Formula	Space group	Functional	Density of states within about 0.2 eV of the Fermi level [states/eV per atom]
WV5N3	P3m1	HSE06	0.417